GGA-PBEsol run on TaCrSrBaO6 [F-43m], at 2 GPa (remark: not the ground state) finished: volume = 12 Å³ per atom